DFT results

| Compound | Case | Theory | Remark | Result |
|---|---|---|---|---|
| TiCl* on Si-terminated TiSi$_2$(021) (C49 phase, cell with a < c < b) | - | r2SCAN+rVV10//rev-vdW-DF2 | the same calculation in rev-vdW-DF2 missed its lab check | formation energy with Ti(s), HCl(g) and H$_2$(g) as reference states -2.85 eV |
| CH$_3$NCHO_ads on copper (111) | - | optB88-vdW//rev-vdW-DF2 | the same calculation in rev-vdW-DF2 missed its lab check | formation energy ΔE$_f$ with respect to gaseous CH$_4$, NH$_3$, H$_2$O and H$_2$ 2.06 eV |
| N_O defect in a-In-Ga-Zn-O with a cation ratio of In:Ga:Zn = 3:1:2 | O site, pre-defect bonds to In of 2.07/2.13/2.15 Å, E$_F$ = E$_C$, vs. ½N$_2$ and ½O$_2$ | HSE06 | a learned potential made the glass; not checked against measurements, and a related check on crystals missed; one site in one model | defect formation energy, q = -1 4.97 eV |
| substitutional N at the O site in amorphous InGaZnO$_4$ | site: O, original coordination: 2 Ga (1.85, 1.86 Å) + 1 Zn (2.11 Å), Fermi level: CBM, reference states: ½N$_2$ and ½O$_2$ | r²SCAN | a learned potential made the glass; not checked against measurements, and a related check on crystals missed; one site in one model; includes a lasting rearrangement of the glass | defect formation energy, q = +1 5.12 eV |
| PtCl(CO)2 adsorbed on Si-terminated PtSi(011) (axes b < a < c) | - | optB88-vdW//rev-vdW-DF2 | the same calculation in rev-vdW-DF2 missed its lab check; a bond is so stretched that an adsorbate may be little more than its pieces; some starts fell apart, so it may be short-lived | reaction energy of formation from solid platinum and the gases CH$_4$, H$_2$O, HCl and H$_2$ 2.62 eV |
| C2_ads on iridium (111) | - | r2SCAN+rVV10//rev-vdW-DF2 | the same calculation in rev-vdW-DF2 missed its lab check | formation energy relative to CH$_4$(g) and H$_2$(g) 3.87 eV |
| CH3CC adsorbed on Ru(0001) precovered with 9.8 O per nm² | 1.02 nm² cell | optB88-vdW//rev-vdW-DF2 | the same calculation in rev-vdW-DF2 missed its lab check on clean surfaces | formation energy relative to CH$_4$(g) and H$_2$(g) 3.43 eV; ΔE$_{ads}$ relative to the clean surface (positive = weaker adsorption) 1.09 eV |
| CH3CH adsorbed on Si-terminated ZrSi2(021) (axes c < a < b) | - | optB88-vdW//rev-vdW-DF2 | the same calculation in rev-vdW-DF2 missed its lab check | formation energy relative to CH$_4$(g) and H$_2$(g) 1.15 eV |
| Cl_O defect in a-In-Ga-Zn-O with a cation ratio of In:Ga:Zn = 1:4:1 | O site, pre-defect bonds to Ga of 1.83/1.92/2.15 Å, E$_F$ = E$_C$, vs. ½Cl$_2$ and ½O$_2$ | HISS | a learned potential made the glass; not checked against measurements; one site in one model | defect formation energy, q = +1 2.90 eV |
| BC/RuAl(100) (Al-terminated) | - | optB88-vdW//rev-vdW-DF2 | the same calculation in rev-vdW-DF2 missed its lab check | formation energy taking BH$_3$(g), CH$_4$(g) and H$_2$(g) as reference states 1.78 eV |
| substitutional F on the O site in amorphous In-Zn-O (In:Zn = 1:1) | at an O site originally bonded to Zn at 1.96 Å, In at 2.09 Å, In at 2.14 Å, Zn at 2.22 Å, Fermi level at the conduction band minimum, against ½F2 and ½O2 | HISS | a learned potential made the glass; not checked against measurements; one site in one model; includes a lasting rearrangement of the glass | defect formation energy, q = -1 0.96 eV |
| SiH3 adsorbed on Si-terminated NiSi2(111) precovered with 3.3 (EtCp) per nm² | in-plane cell area 1.54 nm² | rev-vdW-DF2 | this method missed its lab check on clean surfaces; the layer has a lower arrangement that the search missed; the search may have missed a lower arrangement of the layer | formation energy relative to SiH$_4$(g) and H$_2$(g) -0.16 eV |